Calculated properties

Calculations on the aqueous cleavage of the Si-N bond of Si(NH2)F2-NHSiH3 (a cluster model of silicon nitride) by H2PO4⁻ (3 further explicit waters, etchant at 1 mol/L, associative path) with LC-ωPBE-D3(BJ)/SMD//B3LYP-D4 (remark: this method missed its lab check; probably overstates the barrier, as another protonated group would leave first; ωB97M-V's Si-N barriers are far below those from measured etch rates) yield a maximum Gibbs energy rise from the reactants or any minimum to a later transition state at 25 °C of 37.6 kJ mol⁻¹ and a log10 of the reaction rate per bond in 1/s from the Eyring equation at 25 °C with 1 M etchant of 6.2.

With ωB97M-V/SMD//B3LYP-D4, we obtain for the aqueous cleavage of the Si-N bond of Si(OSi(OH)3)(OH)2-NHSiH3 (a cluster model of nitride with silica on it) by H2F3⁻ (3 additional explicit water molecules, 1 M etchant, associative mechanism) (remark: this method missed its lab check; ωB97M-V's Si-N barriers are far below those from measured etch rates) a maximum Gibbs energy rise from the reactants or any minimum to a later transition state at 25 °C of 33.9 kJ mol⁻¹, a log10 of the reaction rate per bond in 1/s from the Eyring equation at 25 °C with 1 M etchant of 6.9 and a log_10 of the per-bond second-order Eyring rate constant (M⁻¹ s⁻¹) at 25 °C in the dilute limit of 6.9.